Simulation summary

- interstitial O atom in the vicinity of the a-HfO2/a-InGa3Zn2O8 interface, 1.0 Å inside amorphous InGa3Zn2O8 from interface 2, 1×Hf + 1×In + 2×O bonding in charge state +2, 2×Hf + 1×In in charge state -2: TASK (remark: one site in one model; the defect moves or rebonds away from this site; the same calculation in HSE06 missed its lab check) effective correlation energy U (charge 0) 1.73 eV
- amorphous InGaZnO_x (In/Ga/Zn molar ratio 3/2/1), O atom (bonded to 1 In and 3 Ga; to 1 In and 2 Ga without the defect; 3.23 Å from the defect) at an O vacancy holding two H (charge +2; as one H on metal and a hydroxyl; the missing O was bonded to 2 In and 2 Ga; nearest metals Ga at 1.7 Å, In at 2.3 Å, In at 2.4 Å, Ga at 2.6 Å and In at 3.5 Å): HSE06 on r2SCAN geometries (remark: such values missed their lab check; a learned potential made the glass; the sign means little, as η is near 1) quadrupole coupling C_Q of ¹⁷O 1.48 MHz
- gas-phase protonolysis TS for WH3Cl3 + H2 → WH4Cl2 + HCl, reaction path with spin multiplicity 1: ωB97X-D3(BJ) H-Cl distance (forming bond) 1.54 Å, H-Cl Mayer bond order (forming bond) 0.45
- clean (0001) face of Al2O3 in the alpha phase, N atom (bonded to 2 C and Ta; one of 3 alike) of intact adsorbed Ta(NMe2)5, 0.73 nm⁻² coverage: r2SCAN ΔSCF on r2SCAN+rVV10 geometries (remark: its lab check passed, but had no case like this; partly dissociated, with a bond stretched by over 18%; at best metastable, as a reacted form is lower) core-level N 1s binding energy (from the vacuum level of the adsorbate-free surface, calibrated to one measured line) 403.70 eV
- m-HfO2, Nb_{Hf}-V_{Hf} pair, charge -3, atom: O with 2 Hf at 1.93 to 2.00 Å, 2.1 Å from the defect: PBEsol ΔSCF on r2SCAN geometries (remark: such values missed their lab check) core-level O 1s binding-energy shift (relative to the same site in the perfect crystal) -1.57 eV, core-level O 1s binding-energy shift (relative to the mean over O's sites in the perfect crystal) -1.80 eV
- amorphous In-Ga-Zn oxide (In:Ga:Zn = 1:3:2), Zn atom (neighbours O at 1.93, 1.94 and 2.05 Å; H at 1.62 Å; nearest metal Ga at 3.11 Å; 1.62 Å from the defect) at an O vacancy holding one H (charge -1; as H on metal; the missing O was bonded to 2 Ga and 1 Zn; nearest metals Ga at 1.5 Å, Ga at 1.7 Å, Zn at 2.3 Å, Ga at 3.2 Å and Ga at 3.3 Å): r2SCAN ΔSCF (remark: not checked against measurements; a learned potential made the glass; metals trap two of the electrons, and in HSE06 such forms are almost never as stable as charge +1; without the cell's charged background, about 0.2 eV higher per unit of positive charge) core-level Zn 2p binding-energy shift (relative to its element's mean in the defect-free film) -0.26 eV
- diffusion of the pair of substitutional P and a vacancy on Al sites along the Σ5 (210)[001] symmetric tilt grain boundary in L12 Al3Sc: r²SCAN (remark: not checked against measurements) segregation energy from the same defect in bulk Al3Sc (negative if bound) -1.68 eV
- α-quartz SiO2(0001) with 9.7 geminal silanols per nm² after substituting Cl for 6.3 OH per nm², one impact of a neutral 25 eV Ar atom, normally incident, aimed 1.52 Å from Cl at height 0.7 Å and 1.33 Å from O at depth 2.2 Å, substrate temperature 0 K, depths relative to the highest substrate atom, negative above it: r2SCAN molecular dynamics (remark: one trajectory, not a mean) distance from the projectile to its nearest atom (at 1.2 fs) 3.68 Å, distance from the projectile to its nearest atom (at 7.1 fs) 3.10 Å, distance from the projectile to its nearest atom (at 13 fs) 2.56 Å, distance from the projectile to its nearest atom (at 19 fs) 2.13 Å, distance from the projectile to its nearest atom (at 25.2 fs) 1.94 Å, distance from the projectile to its nearest atom (at 32.1 fs) 2.19 Å